PdGaSi (space group F-43m) by DFT (r2SCAN) => unscreened plasma energy of free electrons 7.34 eV, lowest plasmon 16.58 eV, plasmonic quality −ε1/ε2 at 633 nm 0.25, sunlight absorbed by an opaque piece 34 %, daylight through a 10 nm film 31 %, mean interband ε2 from 800 to 2500 nm 15
double perovskite Sr2YbRuO6 by DFT (r2SCAN) => sizes of spin moments (with spin-orbit coupling, Yb) 0.85 μB, sizes of spin moments (with spin-orbit coupling, Ru) 1.56 μB